Y2ScNa3O6 (space group C2/m), on the lattice of Y2ScCu3O6; r2SCAN+D3(BJ); mean electronic relative permittivity: 3.522; long-wavelength refractive index (mean over directions): 1.877
YNi3Cu2 (space group P6/mmm); r2SCAN; energy of formation: -0.26 eV/atom
CaO2 (space group Cmcm), +3% biaxial strain in the (001) plane, other dimensions held; HSE06+BSE; binding energy of the lowest direct exciton: 2.675 eV
NiPtCo4 (space group P6/mmm); r2SCAN+SOC; density of states within about 0.2 eV of the Fermi level: 0.740 states/eV per atom; largest spin moment on one atom: 2.045 μB; largest orbital moment on one atom, in size: 0.081 μB